Computed values

## UCu<sub>2</sub>Si<sub>2</sub> [#139]
GGA-PBEsol results
density of states within about 0.2 eV of the Fermi energy: 1.376 states/eV per atom
spin polarization near the Fermi level: 72.35 %
polycrystalline shear modulus in the Voigt-Reuss-Hill approximation: 78.29 GPa
Young's modulus E in the Hill approximation: 199.1 GPa
elastic modulus C<sub>11</sub>: 237.7 GPa
elastic modulus C<sub>12</sub>: 78.32 GPa

## IrPtAg2Al4 [P4mm], +1.5% uniaxial strain along [100]
r2SCAN+SOC results
density of states within about 0.2 eV of the Fermi energy: 0.279 states/eV per atom
ΔE vs. the undeformed cell: 1.388 meV/atom
σ (uniaxial, tension positive): 1.740 GPa